According to r2SCAN+rVV10, Sr (single atom) / free-standing pristine 1L 1T-HfS₂ (relaxed adsorption geometry) (remark: the spin state depends on the k-mesh) has an atomic moment of strontium by Hirshfeld analysis of 0.03 Bohr magnetons and a total spin moment M_tot of 2 Bohr magnetons.
According to r2SCAN+rVV10, Sr adatom on a free-standing 1T-TiS₂ monolayer with a nearest-neighbour S divacancy across the layer, one vacancy in the top and one in the bottom face (transition-state structure for through-plane migration across the sheet) (remark: the spin state depends on the k-mesh) has an atomic moment of strontium by Hirshfeld analysis of 0.02 Bohr magnetons and a total spin moment M_tot of 4 Bohr magnetons.